Computed values

[r2SCAN+rVV10] ZrPI (space group P3m1), sheet, 2 layers (remark: doubtful): ionization potential = 6.85 eV
[MACE-MPA-0 (machine-learned potential)] Pb2TiHfO6 (space group Pmm2, No. 25), neutral O vacancy (site 4 of 5), 30-atom cell, μ_i = μ_i(pure element): energy of formation = 4.52 eV
[PBEsol] In3Sr (space group P63/mmc, No. 194), (0001) face, 7.5 Å thick film: mean distance to the closest neighbouring atom = 3.180 angstrom, z_max − z_min of the slab's atomic positions = 5.343 angstrom, closest atom–atom distance = 3.111 angstrom
[LDA] TiSiC2 (space group P3m1), In substituting for Ti (site 3 of 3), 1 in 9 (remark: doubtful: it includes the strain energy of another functional's geometry): substitution energy = 3.22 eV
[PBE] MnBi (space group P63/mmc, No. 194), (10-10) face, 3.7 Å thick film: magnetic moment = 1.79 μ_B/atom
[PBE] SnSiO4 (space group P21), (100) surface, 9.3 Å film: E_vac − E_CBM = 5.64 eV
[TPSS] CdCl2, free-standing 2D crystal: ionization potential = 8.07 eV
[PBE] InGaAl2P4 (space group Pm, No. 6), neutral antisite Al on the In sublattice, 32-atom cell, μ_i = μ_i(pure element) (remark: doubtful: it includes the strain energy of another functional's geometry): energy of formation = -1.12 eV
[PBE] BaSrCa2N2Cl2 (space group R3m, No. 160), S on the Cl site (next to 3 Ca and 3 Sr), 1 in every 8 substituted: lattice parameter a = 3.832 angstrom, lattice parameter c = 42.02 angstrom, average bond length at the dopant site (6 nearest neighbors) = 2.945 angstrom, change in average atomic volume = -0.294 %
[r2SCAN] gamma′-TaCo3, (111) face, 8.3 Å thick film: vacuum work function = 4.98 eV
[PBEsol] In2GaP3 (space group Imm2, No. 44): theoretical bandgap energy = 0.81 eV
[PBE] ordered Ta0.75Nb0.25C (space group P4/mmm, No. 123): lattice parameter a = 3.164 angstrom, lattice parameter c = 8.963 angstrom